{"formula": "(001)-oriented HfGeO4 surface", "sg": "P2_12_12", "case": "slab thickness = 11.0 Å", "xc": "MS0", "remark": "doubtful: it includes the strain energy of another functional's geometry", "surface energy [J/m2]": 2.88}